1. zircon-type EuCrO4 (110) surface, film 5.2 angstroms in thickness: DFT (PBEsol) surface energy σ 0.56 J/m2
2. TaCu (100) surface [P4/nmm], film 11.1 angstroms in thickness: vdW-DF3-opt1 (remark: doubtful: it includes the strain energy of another functional's geometry) surface energy σ 2.55 J/m2
3. Zr3GeO8 [Fmm2]: optB88-vdW calculated maximum gap around the Fermi energy 4.034 eV, calculated occupied-unoccupied gap 4.034 eV
4. InClBr2 [C2], sheet, layer count 3: HSE06+D3 calculated E_g (direct) 4.318 eV